Simulation summary

compound  symmetry  case  method  remark  result
gaseous Ti(OMe)2  -  name: dimethoxotitanium  binary-encounter-Bethe (BEB) theory on G0W0 levels//ωB97X-D3(BJ)  not checked against measurements  total EI cross section (8 eV) 0.203 Å²; total EI cross section (10 eV) 0.563 Å²; total EI cross section (12 eV) 1.40 Å²; total EI cross section (15 eV) 2.81 Å²; total EI cross section (20 eV) 5.80 Å²; total EI cross section (30 eV) 9.95 Å²
a Ga dangling bond (backed by three N) near the interface of SiO2 on the polar faces of GaN  -  0.7 Å into the GaN from interface 1, the Ga face, (0001), of GaN against SiO2, total charge 0, reaction: among the atoms of Ga-H + HCl, a step that breaks Ga-H and O-H and forms Ga-Cl and H-H  hybrid DFT (HSE06)  one path at one site in one model; a more direct path may be much lower; not checked against measurements  transition-state energy ETS referenced to the isolated neutral passivated dangling bond and HCl(g) 0.26 eV
non-crystalline In-Ga oxide of metal composition In:Ga = 1:5  -  O atom (neighbours Ga at 1.84 Å (which has 4 O), Ga at 1.88 Å (6 O), Ga at 1.98 Å (6 O)), defect-free cell from quench 3, reconstructed into a lower-energy geometry, 1 eV spectral smearing, energy scale anchored to the experimental peak of ZnO  r2SCAN with half a core hole  such values missed their lab check; a learned potential made the glass  photon energy at which the O K-edge absorption cross section first reaches 0.25 Mb 532.81 eV; O K-edge XAS centroid (528–548 eV) 539.80 eV; 1st peak energy in O K-XANES (of 3 peaks) 535.2 eV; energy of the 2nd of 3 peaks in the O K-edge XANES 540.2 eV; photon energy at the 3rd of 3 O K-edge absorption maxima 541.8 eV
NbCl₅ adsorbate on the silicon-terminated (10-12) face of NbSi₂ already covered by 13.7 additional silicon atoms per square nanometer  -  A = 1.53 nm²  RPBE//rev-vdW-DF2  the same calculation in rev-vdW-DF2 missed its lab check on clean surfaces; a ligand has nearly left the adsorbed molecule; it may split as it lands; the layer has a lower arrangement that the search missed; the clean surface was searched harder than the layer  weakening of adsorption relative to the clean surface (positive if weaker) 0.45 eV
AlCpI2 adsorbed on Al/Cu-terminated θ-CuAl2(101)  -  -  rev-vdW-DF2  this method missed its lab check  adsorption energy ΔE_ads (exothermic negative) -1.96 eV; E_form using solid Al and CH₄, HI and H₂ gases as references 1.92 eV
beta-Ga₂O₃  -  V_Ga–S_O complex, charge 0, spin 1/2, on the Ga site with 4 O at a mean 1.84 Å and the O site with 3 Ga at a mean 1.87 Å, about C1 symmetry, nucleus: O with 3 Ga at 1.92 to 1.98 Å, 2.4 Å from the atom with the most spin  PBEsol on HSE06 geometries  a lower, rearranged state exists; the sign means little, as η is near 1  ¹⁷O nuclear quadrupole coupling e²Qq/h -1.18 MHz
zircon (ZrSiO₄)  -  Y_Zr, charge 0, spin 1/2, about C1 symmetry, nucleus: Zr with 8 O at 2.06 to 2.31 Å, 2.13 Å from the atom with the most spin  hybrid DFT (HSE06)  the defect's images may have set the spin's place; the isotropic part lacks core polarization  ⁹¹Zr anisotropic hyperfine coupling constant b (A∥ = a + 2b) 0.54 MHz
Co  Fm-3m, no. 225  pair of substitutional titanium (replacing cobalt) and interstitial nitrogen atoms, cell with 108 lattice sites, defect–defect distance 3.92 Å, 1 bridging host atom, N 6-fold coordinated to Co  RPBE on rescaled r2SCAN geometries  not checked against measurements  pair binding energy (positive when binding is favorable) 0.000 eV
beta-PbF₂ (111)  -  reaction PbBr* + F* + SiBr4(g) → PbBr2* + SiFBr3(g) at a top Pb atom (originally bonded to 7 F), cell area 1.35 nm²  r2SCAN+rVV10  not checked against measurements; may include a rearrangement of the surface  ΔE of ligand uptake -1.23 eV
wurtzite AlN  P63mc  Hf on Al's site next to Li on Al's site, charge +1, spin 1, about Cs symmetry, nucleus: Hf with 5 N at 1.99 to 2.82 Å, part of the defect, 4.43 Å from the atom with the most spin  hybrid DFT (HSE06)  the isotropic part lacks core polarization  ¹⁷⁷Hf Fermi contact hyperfine interaction -0.05 MHz; axial part (A∥ − A_iso)/2 of the ¹⁷⁷Hf hyperfine tensor 0.49 MHz
reaction HI* → H* + I* on Si-terminated MnP-type RhSi(011) (axes b < a < c) precovered with 8.8 I per nm²  -  A = 1.58 nm²  rev-vdW-DF2  this method missed its lab check on clean surfaces' barriers; the barrier may be too high, as the path starts above the reactants' lowest state; the barrier may be too low, as DFT didn't follow the whole path  reaction barrier measured from the adsorbed reactant 1.01 eV; saddle-point energy with respect to the gaseous reactant 0.69 eV
first intermediate in the aqueous cleavage of the Si-O bond of SiF3-OTi(OH)3 (a cluster model of a silicate of Ti) by water (helped by H3PO4)  -  3 further explicit waters, etchant at 1 mol/L, associative path; at this point: adduct  ωB97M-V/SMD//B3LYP-D4  -  Wiberg bond index (WBI) for the Si-O bond to the departing group 0.73; charge of the central Si in Knizia's intrinsic atomic orbital scheme 2.03 e; net atomic charge of the leaving O from IAO population analysis -0.84 e
hydroxylated (101) surface of α-cristobalite SiO₂, 4.9 OH nm⁻², all single silanols  -  reaction O-Zr(NMe2)3* + O3 → O-Zr(NMe2)2(NMeCH2-OOOH)* (oxidant's insertion; following O-H* + Zr(NMe2)4 → O-Zr(NMe2)3* + HNMe2; the grafted Zr is bonded to one O and one OH of the surface), surface supercell of 1.63 nm²  RPBE//r2SCAN+rVV10  not checked against measurements; other bonds change too; the starting surface has a lower form  ΔE_rxn from the separated reactants to the product -1.53 eV
Ga-doped tetragonal (P42/nmc) ZrO₂ with Ga on 6.25% of cation sites and compensating vacancies on 1.56% of O sites  -  epitaxially strained to the (001) plane of the polar phase at -3% biaxial strain, in its own lowest-energy orientation, single Zr₃₀Ga₂O₆₃ SQS  r2SCAN+rVV10  this method missed its lab check  relative energy (polar Pca2_1 film = 0) -40.7 meV per formula unit
periclase (MgO)  -  Na_Mg–Li_Mg complex, charge 0, spin 1, about C2v symmetry, nucleus: Na with 6 O at 2.20 to 2.27 Å, part of the defect, 2.27 Å from the atom with the most spin  r2SCAN on HSE06 geometries  HSE06, which gave the structure, may spread the hole too far  CQ(²³Na) -1.93 MHz; spin-up minus spin-down electron count in the atom's Voronoi cell 0.000 electrons
4H-SiC  -  Fᵢ–Si_C complex, 4H polytype, charge 0, spin 1/2, on the hexagonal site of C, about Cs symmetry, nucleus: Si with 3 C at 1.84 to 1.91 Å, 1 F at 2.07 Å and 1 Si at 2.22 Å, 2.22 Å from the atom with the most spin  r2SCAN on HSE06 geometries  this charge is never the stable one  spin-up minus spin-down electron count in the atom's Voronoi cell 0.078 electrons